First-principles data

Nd2CuO4-type PdLa₂O₄ / r2SCAN meta-GGA / magnetic moment: 0.0 μB/atom
cubic Al₄GeP₃(210) surface in #215 / r2SCAN meta-GGA / surface energy: 0.8 J/m2
rhombohedral Ba₂Zr₉C₆Bi₄ in #148 / r2SCAN meta-GGA / density: 7.39 g/cm³ / energy above competing phases: 19 meV/atom / cohesive energy: 6.14 eV/atom / states at Fermi level: 0.30 per eV per atom
tetragonal Ga₂BeGeAs₄(103) surface in #121 / r2SCAN meta-GGA / surface energy: 0.9 J/m2
orthorhombic CuRbSe in #63 / r2SCAN+rVV10 / magnetic moment: 0.0 μB/atom
monoclinic TaAuO₃ in #12 / r2SCAN meta-GGA / shear modulus: 31 GPa / Young's modulus: 82 GPa
Zn5Al4S11 in P1 / r2SCAN meta-GGA / volume: 21 Å³/atom
W2Se3S in R3m / r2SCAN meta-GGA / formation energy: -0.7 eV/atom
PaNiAs in P-6m2 / r2SCAN meta-GGA / bulk modulus: 153 GPa
rock-salt MnTe in Fm-3m / HSE06 hybrid DFT / calculated least direct gap: 1.86 eV [lab value: MnTe (NiAs type, P63/mmc): smallest direct gap = 1.3 eV (approximate)]
Fe3Sn4 in C2/m, (20-1) surface / r2SCAN meta-GGA (remark: on (20−1), C next to Fe, O to Sn) / barrier to splitting adsorbed CO2 in r2SCAN: 1.53 eV / barrier to splitting gaseous CO2 in r2SCAN: 1.45 eV / transition-state energy for splitting CO2 in r2SCAN: 1.45 eV
K4LiMg2GaAs4 in I-42m / r2SCAN+rVV10 / formation energy: -0.8 eV/atom
orthorhombic SnSi₂O₅ in #52, substitutional N impurity at the O site (N(O)) / the study of a defect (r2SCAN, against HSE06's band edges) / defect's formation energy in mid-gap, under the growth that favours it: 1.36 eV
M'-type TaYO₄(010) surface, against: SiC / HSE06, as a correction to r2SCAN / ionisation energy by HSE06: 8.67 eV / electron affinity by HSE06: 2.90 eV
trigonal MoNbTi in #156 / DFT (PBEsol) / bulk modulus: 186 GPa
tetragonal BeCdSe₂ in #122 / r2SCAN+rVV10 / bulk modulus: 66 GPa